Simulation summary

a nitrogen dangling bond with three Ga neighbours plus an added F atom, near the interface of SiO2 grown on the polar faces of Al0.25Ga0.75N (at a depth of 1.1 Å in Al0.25Ga0.75N, measured from interface 2 between its N face (000-1) and SiO2) was studied in DFT (r2SCAN) (remark: one site in one model; a metastable level in HSE06; a lower structure may be missing; the carrier is trapped on other atoms nearby; the same calculation in HSE06 missed its lab check), where its Fermi level position above the Al0.25Ga0.75N VBM where the stable charge state changes between +1 and 0 equals 0.25 eV. Within HISS, an interfacial N dangling bond backed by two Si and one Ga, with F added, in Si3N4 on the polar faces of Al0.25Ga0.75N (within amorphous Si3N4, 1.4 Å from interface 1 (Al0.25Ga0.75N (0001), metal face, against Si3N4)) (remark: one site in one model; a lower structure may be missing; the passivant doesn't stay bonded at the defect; the defect moves or rebonds away from this site; the same calculation in HSE06 missed its lab check) is found to have a Fermi level position above the Al0.25Ga0.75N VBM where the stable charge state changes between -1 and -2 of 3.31 eV.